First-principles data

## single layer of NbOI2-structured TaOFCl with Cl and F alternating on the bridging sites and the metal atoms paired across Cl, in a form with the metals paired across the other halogen, from a polar start, on its own relaxed lattice
r2SCAN+rVV10 results
remark: not checked against measurements; it has no polar well
E − E_polar: 755.05 meV per 8-atom cell

## single layer of NbOI2-structured NbOClI with Cl and I alternating on the bridging sites and the metal atoms paired across Cl, lowest form kept from a search in a 1×2 cell, on the polar form's lattice, space group Pm
r2SCAN+rVV10 results
remark: not checked against measurements; only roughly relaxed, and may have returned to the polar or another known form
E − E_polar: 2 meV per 8-atom cell
magnitude of the vacuum-level difference across it: 0.00 V
thickness from atomic positions (z_max − z_min): 3.92 Å